{"formula": "shorted metal-ferroelectric-metal structure of Pca2_1 HfO2(001) with O-terminated IrO2(100) as top and bottom electrodes", "case": "8 cation planes thick, rutile IrO2 strained to fit the film, abrupt single-domain model, polarization counted from cubic fluorite, polarized from bottom to top, with one O moved from the film's outermost layer into the electrode at the bottom interface, one per 79 Å², neutral cell", "xc": "PBEsol with a finer k-mesh on r2SCAN+rVV10 geometries", "remark": "the same calculation in r2SCAN+rVV10 missed its lab check; the electrode is strained by up to 5.1%; includes a slide or shear of the stack; the film became distorted at an interface", "energy to move that O into the electrode [eV]": 4.49}
{"formula": "shorted MFM stack of CoAl(110)/o-ZrO2(001) (Pca21)/CoAl(110)", "case": "8 cation planes thick, CsCl-type CoAl strained to fit the film, abrupt single-domain model, polarization counted from cubic fluorite, polarized from bottom to top, with one O moved from the film's outermost layer into the electrode at the bottom interface, one per 80 Å², neutral cell", "xc": "LDA on r2SCAN+rVV10 geometries", "remark": "the same calculation in r2SCAN+rVV10 missed its lab check; the electrode is strained by up to 6.5%; an energy is sensitive to spin", "energy to move that O into the electrode [eV]": 2.97}
{"formula": "a shorted capacitor of polar (Pca21) ZrO2 (001) between RuAl(110) electrodes", "case": "8 cation planes thick, CsCl-type RuAl strained to fit the film, abrupt single-domain model, polarization counted from cubic fluorite, polarized from bottom to top, with one O moved from the film's outermost layer into the electrode at the top interface, one per 80 Å², neutral cell", "xc": "RPBE on r2SCAN+rVV10 geometries", "remark": "the same calculation in r2SCAN+rVV10 missed its lab check; includes a change in the film far from the defect; includes a slide or shear of the stack", "energy to move that O into the electrode [eV]": 2.24}
{"formula": "shorted metal-ferroelectric-metal structure of Pca2_1 Hf0.5Zr0.5O2(001) with V-terminated VN(111) as top and bottom electrodes", "case": "8 cation planes thick, ordered alloy, rock-salt VN strained to fit the film, abrupt single-domain model, polarization counted from cubic fluorite, polarized from bottom to top, with one O moved from the film's outermost layer into the electrode at the bottom interface, one per 79 Å², neutral cell", "xc": "LDA on r2SCAN+rVV10 geometries", "remark": "the same calculation in r2SCAN+rVV10 missed its lab check; an electrode reconstructed; the defect may be spread over several sites", "energy to move that O into the electrode [eV]": 1.07}